First-principles data

r2SCAN on r2SCAN+rVV10 geometries run on bare Pnma-NiSi(010) (shortest cell edge along b), surface Ni atom (bonded to 6 Si; 1.4 Å below the surface's top heavy atom; one of 4 alike) (remark: the thin slab distorts; the surface is metastable, as it has a lower form) finished: Bader charge on Ni in the ground state = -0.48 e, final-state Bader charge of Ni, including the core-hole charge = -0.09 e
r2SCAN+rVV10 run on 1H-MoS2 monolayer, free-standing, with one top-side S point vacancy and one Ni atom, initial adsorption site, atom arriving from below finished: QTAIM charge of Ni = 0.42 e, site-projected moment of Ni (Hirshfeld scheme) = 0.00 Bohr magnetons, total magnetisation = 0 Bohr magnetons, minimum Ni–S distance = 2.09 Å, minimum Ni–Mo distance = 2.50 Å
r2SCAN on r2SCAN+rVV10 geometries run on clean NiAl(110) slab, surface Ni atom (bonded to 6 Al and 4 Ni, and to I of the adsorbate; 0.1 Å below the adsorbate-free surface's top heavy atom; one of 2 alike) beside intact adsorbed SiH2I2, at a coverage of 1.08/nm² (remark: partly dissociated, with a bond stretched by over 18%) finished: Bader charge on Ni in the ground state = -1.50 e, final-state Bader charge of Ni, including the core-hole charge = -0.70 e